DFT results

Na2Sr2(SO4)3 (100) surface [I2_13]; r2SCAN; specific surface energy 1.13 J/m2
sodium barium oxide (Na2BaO) [I4/mmm], (112) face; r2SCAN; specific surface energy 0.28 J/m2
Mg2NiCuGeP (100) surface [Pmm2], no spin; PBEsol; specific surface energy 1.14 J/m2
Cu3GaAl2O6 [P-3m1], (01-13) surface; r2SCAN; specific surface energy 1.18 J/m2
Cs2Te2S (210) surface [Pnma]; r2SCAN+rVV10; specific surface energy 0.27 J/m2
nickel zinc aluminum germanide (Ni3ZnAlGe5) [Immm], (121) face, no spin; r2SCAN; specific surface energy 0.90 J/m2
scandium zirconium nitride (ScZr2N3) [P4/nmm], (111) face; r2SCAN; specific surface energy 1.80 J/m2
chromium technetium carbide (CrTc2C2) [P6_3/mmc], (10-13) face, no spin; r2SCAN; specific surface energy 3.37 J/m2